First-principles data

Q: What does DFT-LDA give for Sc₂IrInO₈ [Cmmm]?
A: The density of states within about 0.4 eV of the Fermi level is 0.411 states/eV per atom.

Task: estimate the PET-OMat-S (machine-learned potential) result for V_K⁰ (13-fold site) in K₂Na₂SSe [P4mm] (24-atom supercell, referenced to the pure elements).
Answer: formation energy 2.37 eV

Q: What does OFR2 give for LaRhGa [P4/nmm]?
A: The density of states within about 0.4 eV of the Fermi level is 0.715 states/eV per atom.

Task: estimate the vdW-DF3-opt2 result for Ta4V5WC5 [P3m1].
Answer: formation energy -0.50 eV per atom